| formula | symmetry | system | method | remark | calculated band gap [eV] | experimental value |
|---|---|---|---|---|---|---|
| Ba2RhPdSn4 | Amm2 | at 6 GPa | DFT-PBEsol | - | 0.00 | - |
| Ga3Sb4BN8 | P3m1 | - | DFT-PBEsol | - | 0.00 | - |
| Pd5S | C2/m | - | hybrid DFT (HSE06) | - | 0.00 | - |
| ordered CuZn0.5Cd0.5GaS3 | P1 | +2.4% isotropic strain within the (001) plane | DD-RSH-CAM | - | 2.13 | - |
| C9H6CrO3 (benzene chromium tricarbonyl) | P21/m | - | DD-RSH-CAM | - | 6.14 | - |
| Co2V2O7 | C2/c | - | WC | doubtful: the gap is so narrow that the bands may be crossed or inverted | 0.10 | - |
| MnCu4Al5 | P4/mmm | - | MS-PBEl | - | 0.00 | - |
| NbRuCoGa | F-43m | - | AM05+SOC | - | 0.00 | - |
| NbVReMoB4 | Amm2 | +1% biaxial strain in (100), no Poisson relaxation | rMS-RPBEl | - | 0.00 | - |
| C3H6WN2O6 | P21/m | - | DD-RSH-CAM | - | 6.84 | - |
| Hf4ZrRh | P4/mmm | -1% [001] uniaxial strain | PBEsol+DMFT | - | 0.00 | - |
| ordered Sn1.5Si2.5GeC3 | P3m1 | +1.6% isotropic strain within the (0001) plane | r2SCAN+rVV10 | - | 0.00 | - |
| In4SiS3 | Fmmm | - | r2SCAN+D4 | - | 0.00 | - |
| AuGeSb | F-43m | +3% strain along [110], no Poisson relaxation | WC | - | 0.00 | - |
| GeHBr3 | P63 | - | revM06 | - | 6.52 | - |
| rock-salt YN | Fm-3m | +1.12% shear strain between [001] and [110] | hybrid DFT (HSE06) | - | 1.05 | unstrained YN (Fm-3m): band gap 1.5 eV |